First-principles data

| compound | space group | case | functional | remark | result |
|---|---|---|---|---|---|
| InB₆N₄Sb₃ | No. 44 | - | DFT (PBEsol) | - | cell volume per atom 11.8 Å³/atom |
| V3ReS6Se2 | Imm2 | - | HSEsol | - | max. atomic spin moment m_s 1.154 μ_B |
| Al₂Ga₄InP₇ | No. 160 | - | DFT (PBEsol) | - | m_h* (harmonic average over directions) 0.333 m_e |
| Cu₄Ni₅Co | No. 123 | uniaxially strained by -2.4% along [100], zero transverse strain | DFT (PBEsol) | doubtful | electron spin polarization in an energy window around E_F -31.61 %; energy difference ΔE with respect to the unstrained lattice 7.353 meV per atom |
| SO2 | Aea2 | - | DD-PBE0 | - | computed E_gap 6.27 eV |
| Mn₂MgC | No. 160 | - | WC | - | cell volume per atom 12.1 Å³/atom |
| Sn₂AuPt₉ | No. 123 | - | hybrid DFT (HSE06) | - | cell volume per atom 16.0 Å³/atom |
| Ti3TaCo4Cu4 | Pmm2 | - | HISS | - | computed E_gap 0.00 eV |